Formula & Symmetry & Case & Theory & Result \\
\hline
SrNbO3 & Imma & - & GGA-PBEsol & near-Fermi-level density of states (DOS, window half-width ≈ 0.2 eV) 0.244 states/eV per atom; ΔE relative to Pm-3m -5.60 meV atom⁻¹ \\
LiPbAlP2 & Pmmm, no. 47 & keeping the LiPbAlAs2 lattice & LDA & near-Fermi-level density of states (DOS, window half-width ≈ 0.2 eV) 0.529 states/eV per atom \\
Au & Fm-3m & - & LDA & near-Fermi-level density of states (DOS, window half-width ≈ 0.2 eV) 0.282 states/eV per atom; avg. Fermi velocity vF 13.42 10⁵ m/s \\
PtBi2 & I4/mmm, no. 139 & +2% biaxial strain parallel to (001) & PBE+D3(BJ) & near-Fermi-level density of states (DOS, window half-width ≈ 0.2 eV) 0.451 states/eV per atom; average in-plane stress (σxx + σyy)/2 (tensile > 0) 1.933 GPa \\
YSbTe4 & P-6m2 & - & GGA-PBE & near-Fermi-level density of states (DOS, window half-width ≈ 0.2 eV) 0.534 states/eV per atom \\
VPtNi & Pmmm, no. 47 & +1.5% biaxial strain parallel to (001) & LDA & near-Fermi-level density of states (DOS, window half-width ≈ 0.2 eV) 0.852 states/eV per atom \\
TaNiH & Cm, no. 8 & keeping the TaVH lattice & GGA-PBEsol & near-Fermi-level density of states (DOS, window half-width ≈ 0.2 eV) 0.665 states/eV per atom; avg. Fermi velocity vF 3.329 10⁵ m/s \\
HfRuN2 & P4/mmm, no. 123 & - & RPBE & near-Fermi-level density of states (DOS, window half-width ≈ 0.2 eV) 0.693 states/eV per atom; avg. Fermi velocity vF 3.241 10⁵ m/s; spin polarization P close to the Fermi level -40.83 %; highest spin moment of any atom 0.458 μB \\
SiGa & I-4m2 & - & GGA-PBE & near-Fermi-level density of states (DOS, window half-width ≈ 0.2 eV) 0.406 states/eV per atom; avg. Fermi velocity vF 12.00 10⁵ m/s \\
A15 Zr3Au & - & - & r²SCAN & near-Fermi-level density of states (DOS, window half-width ≈ 0.2 eV) 0.950 states/eV per atom \\
PtAg3 & Pm-3m, no. 221 & +0.75% biaxial strain parallel to (001) & GGA-PBE & near-Fermi-level density of states (DOS, window half-width ≈ 0.2 eV) 0.327 states/eV per atom; avg. Fermi velocity vF 8.698 10⁵ m/s \\
RuNi & P4/mmm, no. 123 & shear strain of +4.5% between the [001] and [100] directions & GGA-PBEsol & near-Fermi-level density of states (DOS, window half-width ≈ 0.2 eV) 1.368 states/eV per atom; avg. Fermi velocity vF 3.691 10⁵ m/s; energy relative to the unstrained structure 14.74 meV atom⁻¹; τ_shear 8.843 GPa \\